Within RPBE//rev-vdW-DF2, CH3F adsorbed on Mo/N-terminated β-Mo2N(001) (remark: the same calculation in rev-vdW-DF2 missed its lab check) is found to have an adsorbate binding energy (negative = attractive) of 0.03 eV and a formation energy referenced to gas-phase CH4, HF and H2 of 1.24 eV.

Within ωB97M-V//PBE0-D3(BJ), the gas-phase reaction HfCl3(NMe2) → HfCl3 + NMe2 (remark: not checked against measurements) is found to have a bond dissociation enthalpy (BDE) at 298 K of 399.4 kJ/mol, a free energy change ΔG for the reaction at 298 K, 1 bar of 347 kJ/mol, a free energy change ΔG for the reaction at 500 K, 1 bar of 310 kJ/mol and a free energy change ΔG for the reaction at 700 K, 1 bar of 275 kJ/mol.

Within rev-vdW-DF2, *SiF3I → *SiF3 + *I on NiSi2(111) (Si-terminated) (remark: this method missed its lab check) is found to have an activation barrier relative to the adsorbed reactant of 0.35 eV and a transition-state energy referenced to the vapor-phase reactant of 0.02 eV.

Within r2SCAN+rVV10, the band of the Ge-H stretch of GeH bonded to three Si (one mode per cell) at the reacting site before the step Si-H* + MoO2Cl2 → Si-MoO2Cl* + HCl on H-terminated Si0.5Ge0.5(100)-(2×1) (one H per dimer atom) (1.2 nm² per periodic cell) (remark: one random arrangement of the alloy) is found to have a harmonic frequency ω of 2068 1/cm, a Morse-estimated fundamental ν01 of 1987 1/cm and a harmonic wavenumber with deuterium substituted for hydrogen of 1472 1/cm.

Within HSE06 on r2SCAN+rVV10 geometries, boron-doped AlN, hexagonal BN-like polymorph with planarity enforced, 4.17% cation-site doping (epitaxial constraint: wurtzite-phase (0001), biaxial strain -1%, single quasirandom configuration, Al46B2N48) (remark: not checked against measurements) is found to have a relative energy (wurtzite film = 0) of 493.5 meV per formula unit.

Within HSE, near-interface oxygen vacancy in a-SiO2/a-InGaZnO4, structural model 2 (1.8 Å into the amorphous SiO2 from interface 1, total charge 0, reaction: Si-Si + NH3 → Si-NH2 + H-Si) (remark: one path at one site in one model; may include a change elsewhere in the stack; not checked against measurements) is found to have a ΔE = E_final − E_initial of -2.11 eV.

interstitial Cr inside the layer in free-standing monolayer 2H-MoS2 was studied in HSE, where its most stable charge state for EF at midgap equals 0.00 e, its upper end of the range of stable charges equals 1 e and its minimum stable defect charge q_min equals -1 e.

Within rev-vdW-DF2, the splitting of SiFN(CH3)2* into N(CH3)2* and SiF* on the tetragonal MoSi2(112) surface with silicon as the outermost layer (remark: this method missed its lab check; the surface itself rearranges; the top lies below the separated reactants or products) is found to have an activation barrier relative to the adsorbed reactant of 0.14 eV.

a pair of neutral Sb and Hg atoms in vacuum (state: lowest found, energy reference: free atoms) was studied in scalar-relativistic r2SCAN (remark: not checked against measurements), where its interaction potential at an internuclear distance of 0.4 Å equals 8794.9 eV, its interaction potential at an internuclear distance of 0.45 Å equals 6150.1 eV, its interaction potential at an internuclear distance of 0.5 Å equals 4456.2 eV, its interaction potential at an internuclear distance of 0.6 Å equals 2506.9 eV, its interaction potential at an internuclear distance of 0.7 Å equals 1453.9 eV and its interaction potential at an internuclear distance of 0.8 Å equals 870.6 eV.

The reaction O-H* + O-SiH2(NEt2)* → (O)2SiH2* + HNEt2 (later ligand exchange; following O-H* + SiH2(NEt2)2 → O-SiH2(NEt2)* + HNEt2; the grafted Si is bonded to one O of the surface) on hydroxylated α-Al2O3 substrate, (0001) face, bridging OH site density 15.3 nm⁻² (in-plane supercell area 1.37 nm²) was studied in rev-vdW-DF2//r2SCAN+rVV10 (remark: not checked against measurements), where its ΔE_rxn (separated products, best site found) equals 0.47 eV and its reaction energy, final state = products on the surface before desorption equals 0.41 eV.

Al8Mo3 (space group C2/m) (r2SCAN structure, axes b < a < c) was studied in r2SCAN + Boltzmann transport with a constant relaxation time (remark: this method missed its lab check on Hall coefficients for a constant mean free path; its Fermi surface is small, so slight doping could change this greatly; it has a gap, or nearly one, in some functional, so may be no metal; a component's sign depends on the scattering that is assumed), where its direction-averaged ordinary low-field Hall coefficient RH at 295 K (negative for electrons) equals -696 ×10⁻¹⁰ m³/C.

Within r2SCAN+rVV10, the etch step (*Si)GeHCl2 + HF(g) + H2O(g) → *SiH + GeHCl2F(g) + H2O(g) (HF breaking the last Ge-Si back bond, with H2O as the proton's relay) on (111) surface of silicon with every outermost atom terminated by a single hydrogen atom (A_cell = 1.15 nm²) is found to have a Ge-F distance at the transition state (a bond that the reaction forms) of 1.82 Å, a O-H distance at the transition state (a bond that the reaction forms) of 1.01 Å, a Si-H distance at the transition state (a bond that the reaction forms) of 2.04 Å, a scissile F–H bond length in the transition structure of 1.59 Å, a scissile O–H bond length in the transition structure of 1.11 Å and a scissile Ge–Si bond length in the transition structure of 2.83 Å.

Within rev-vdW-DF2, CHCHCHC(ads) on N-precovered Ru(0001) with an N areal density of 3.9 × 10^14 cm⁻² (slab cell with a surface area of 1.02 nm²) (remark: this method missed its lab check on clean surfaces; the layer rearranges into a higher form than its reference, and a lower one may exist; the search may have missed a lower arrangement of the layer) is found to have a formation energy with CH4(g) and H2(g) as reference states of 3.89 eV and a shift in adsorption energy vs. the clean surface (positive if weaker) of 0.88 eV.

Within r²SCAN, F substituting for C (F_C) in 3C-silicon carbide (lowest formation energy configuration for each q) (remark: not checked against measurements) is found to have a lowest eigenvalue of the elastic dipole tensor in charge state +3, with the Fermi level at the VBM (positive for lattice expansion) of 5.2 eV, an intermediate principal value of the elastic dipole tensor (positive = expansive) for charge state +3, Fermi level at the VBM of 7.9 eV and a largest principal value of the elastic dipole tensor in charge state +3 with the Fermi level at the VBM (positive for lattice expansion) of 7.9 eV.

the aqueous conversion of [MoO2(C2H2O3)(OH)(H2O)]⁻ (distorted octahedral, singlet, ligand bound by 1 alcohol O and 1 carboxyl O) to [MoO3(C2H3O3)(H2O)]⁻ (octahedral, singlet, ligand bound by 1 alcohol OH and 1 carboxyl O, protonated at coordinated alcohol O) (balanced by liquid water; ligand, in any protonation state: glycolate) was studied in LC-ωPBE-D3(BJ)/SMD//B3LYP-D4 with no outer waters (remark: not checked against measurements), where its standard ΔG at 25 °C equals 24.8 kJ/mol.

an antiparallel bilayer of SnSe2 sliding from AbC AcB to AbC BaC stacking (under a vertical pressure of 2 GPa, sites lettered from the bottom, anions in capitals) was studied in LDA (remark: not checked against measurements), where its Frenkel-Kontorova shear soliton energy equals 1.194 eV/nm, its Frenkel-Kontorova tensile soliton energy equals 1.952 eV/nm and its width of a tensile stacking boundary according to the Frenkel-Kontorova model equals 3.32 nm.

Within transition-state theory on HSE06-D3(BJ)//r2SCAN+rVV10, the reaction O-H* + Ru(EtCp)2 → O-Ru(EtCp)* + EtCpH (Ru(EtCp)2 = bis(ethylcyclopentadienyl)ruthenium) at a full inhibitor layer of (dimethylamino)trimethylsilane (bound by SiMe3(NMe2) + H* → SiC3H9* + C2H7N; 2.5 per nm²), less one molecule per cell, on (101) surface of α-cristobalite SiO2 with 4.9 single Si-OH groups per nm² (A = 1.63 nm², P = 10 Pa) (remark: not checked against measurements; from a constrained structure, not a true saddle; with estimated vibrations) is found to have an activation energy of the reaction from the adsorbed state, from the local Arrhenius slope at 250 °C of 2.69 eV, a base-10 logarithm of the unimolecular rate constant from the adsorbed state in s⁻¹ at 250 °C of -14.8, a log10 kr (reverse reaction, kr in s⁻¹) at 250 °C of 4.1 and a log10 of the reactive uptake coefficient at 250 °C of -25.6.

A Si atom (in C3H9Si; bonded to 3 C, and to O of the surface) of the adsorbed product of the step O-H* + SiMe3(NMe2) → O-SiMe3* + HNMe2 on hydroxylated (111)-oriented MgO slab with 13.1 bridged OH groups per nm² (surface coverage 1.09 nm⁻²) was studied in r2SCAN ΔSCF on r2SCAN+rVV10 geometries (remark: its lab check passed, but had no case like this; the product may have lower forms), where its Si 2p3/2 XPS peak position on a binding-energy scale zeroed at the adsorbate-free surface's vacuum level and calibrated with one measured line equals 104.18 eV.

An O atom (bonded to 2 Ga and 2 Zn; 2.52 Å from the defect) at interstitial H (charge -1; as H on metal; nearest metals Ga at 1.7 Å, In at 2.3 Å, Ga at 2.5 Å, Ga at 2.6 Å and Zn at 3.1 Å) in non-crystalline InGaZnO4 formed by cooling at 270 kelvin per picosecond was studied in r²SCAN (remark: not checked against measurements; a learned potential made the glass; usually not the lowest form at this charge; without the cell's charged background, about 0.2 eV higher per unit of positive charge; with the core hole its sign may differ), where its initial-state O 1s binding energy relative to the average for oxygen in the defect-free film equals -0.15 eV and its initial-state O 1s core-level shift (CLS) from the same atom's binding energy in the pristine structure equals -0.39 eV.

Within DD-PBE0, N on O's site in amorphous In-Ga-Zn oxide (In:Ga:Zn = 4:2:3) (at an O site originally bonded to Ga at 1.89 Å, Ga at 1.92 Å, In at 2.29 Å, In at 2.30 Å) (remark: a learned potential made the glass; not checked against measurements, and a related check on crystals missed; one site in one model) is found to have a transition level (-/+) below Ec of 1.10 eV and a transition level (-/+) above Ev of 2.00 eV.

Within r2SCAN+rVV10, a short-circuited RhAl/PbTiO3/RhAl (001) heterostructure with Rh-terminated RhAl and with PbTiO3 in the tetragonal P4mm phase (16 cation planes thick, ending in TiO2 below and PbO above, CsCl-type RhAl strained to fit the film, abrupt single-domain model, polarized away from the top interface, planes counted from the interface that the polarization points away from) (remark: not checked against measurements; the electrode is strained by up to 7.8%) is found to have an out-of-plane polar shift between the cation and anion sublattices at cation layer 1 of 0.44 Å, an out-of-plane polar shift between the cation and anion sublattices at cation layer 2 of 0.22 Å, an out-of-plane polar shift between the cation and anion sublattices at cation layer 3 of 0.36 Å, an out-of-plane polar shift between the cation and anion sublattices at cation layer 4 of 0.26 Å, an out-of-plane polar shift between the cation and anion sublattices at cation layer 5 of 0.34 Å and an out-of-plane polar shift between the cation and anion sublattices at cation layer 6 of 0.27 Å.

Within CCSD(T)//ωB97X-D3(BJ), the dissociative attachment process e + TiFCl2 → Cl + TiFCl⁻ in the gas phase (remark: not checked against measurements; a ground state's spin is unsure) is found to have a thermochemical reaction threshold ΔE(0 K) of 3.55 eV.

Within r2SCAN with semicore states, an O atom (bonded to 3 Ga at 1.85 to 2.03 Å) in gallium zinc oxide (amorphous, 1 Ga per 1 Zn) (pristine, quenched model 1) (remark: such values missed their lab check; a learned potential made the glass) is found to have an oxygen-17 quadrupolar coupling C_Q of 4.92 MHz.

gaseous InF3(C2H4) (name: (ethylene)trifluoroindium) was studied in ωB97X-D3(BJ), where its zero point energy (ZPE) equals 1.597 eV.